Compound	Symmetry	System	Theory	Remark	Isotropic hyperfine parameter a(⁶⁹Ga) [MHz]	Ga-69 dipolar hyperfine constant A_dip (A∥ = A_iso + 2A_dip) [MHz]
wurtzite GaN	P63mc	F on N's site next to a vacancy of Ga, charge +1, spin 1, about Cs symmetry, nucleus: Ga with 4 N at 1.93 to 1.94 Å, 1.93 Å from the atom with the most spin, mean of 2 alike	PBEsol on HSE06 geometries	the ground state is unsure; the isotropic part lacks core polarization	-39.4	1.96